Computed values

Task: estimate the ωB97M-V/SMD//B3LYP-D4 with 12 explicit outer waters result for the aqueous ligand substitution [BiF4(H2O)]⁻ + F⁻ → [BiF5]²⁻ + H2O (remark: this method missed its lab check; the method's mean absolute error on like measurements is 1.8 log units).
Answer: log₁₀ K_bind (25 °C) 0.1 and ΔrG⦵(25 °C) -0.8 kJ/mol

Task: estimate the r2SCAN+rVV10 result for the band of the O-H stretch of OH bonded to two Hf (one mode per cell) at the reacting site before the step O-H* + SiMe3(NMe2) → O-SiMe3* + HNMe2 on hydroxylated monoclinic HfO2(001) (bridging OH density 7.6 nm⁻²) (1.1 nm² surface cell) (remark: not checked against measurements).
Answer: infrared intensity per cell for polarization perpendicular to the surface 11 km/mol

Q: What does HSE06 on r2SCAN+rVV10 geometries give for polar orthorhombic (Pca21) Hf0.5Zr0.5O2 with Ge on 6.25% of the cation sites and uncompensated vacancies on 3.12% of the O sites (stress-free, one quasi-random Hf15Zr15Ge2O62 cell) (remark: not checked against measurements)?
A: The calculated VBM–CBM gap (counting any defect levels) is 3.68 eV.

Q: What does r2SCAN+rVV10//rev-vdW-DF2 give for H2 on Rh(111) with 3.0 preadsorbed PF3 per nm² (supercell area of 1.01 nm²) (remark: the same calculation in rev-vdW-DF2 missed its lab check on clean surfaces; it may split as it lands; the slab's lower magnetic state isn't used)?
A: The ΔE_ads (negative for stable adsorption) is -0.65 eV and the change in adsorption energy relative to the clean surface (positive = weaker binding) is 0.00 eV.

Q: What does r2SCAN+rVV10 give for the reaction Al(N2H4)* + 3 F* → Al vacancy + AlF3(N2H4)(g) at a top Al atom (originally bonded to 5 F) on α-AlF3(01-12) at its fivefold site (1.92 nm² cell) (remark: not checked against measurements)?
A: The etch product desorption energy is 6.34 eV.

Task: estimate the r2SCAN+rVV10 result for bis(cyclopentadienyl)dihydridomolybdenum adsorbed on amorphous MoO3 surface bearing 4.1 OH groups per square nanometer, a model of the native oxide on Mo metal (surface cell area 1.46 nm²) (remark: one patch of a glass that a learned potential made).
Answer: shift in the slab cell's dipole moment caused by adsorption (positive end towards vacuum counted as positive) 1.60 e Å, zero-point energy (ZPE) contribution to the adsorption energy 0.17 eV and entropy change on adsorption (harmonic approximation, 250 °C, 1 bar) -204 J/(mol K)

Task: estimate the rev-vdW-DF2 result for the reaction 16/3 RuAl(s) + [RuCl2(CO)3]2(g) → 2 Al2O3(s) + 4/3 AlCl3(s) + 22/3 Ru(s) + 6 C(s) (remark: this method missed its lab check, putting depositions too far uphill).
Answer: reaction energy without zero-point or thermal corrections -20.79 eV, free energy change of the reaction at 200 °C, 1 bar of each gas -18.27 eV, free energy change of the reaction at 300 °C, 1 bar of each gas -17.77 eV and free energy change of the reaction at 400 °C, 1 bar of each gas -17.25 eV

Task: estimate the LAK on r2SCAN geometries result for a Ga atom (bonded to 4 O and 1 H; to 5 O without the defect; 1.87 Å from the defect) at an O vacancy holding one H (charge +1; as H on metal; the missing O was bonded to 1 In, 2 Ga and 1 Zn; nearest metals Ga at 2.0 Å, Ga at 2.2 Å, Zn at 2.2 Å, In at 2.6 Å and Ga at 2.9 Å) in a-InGaZnO (In:Ga:Zn = 2:3:1) (remark: such values missed their lab check; a learned potential made the glass; includes a lasting rearrangement of the glass).
Answer: NQCC C_Q for Ga-71 -12.2 MHz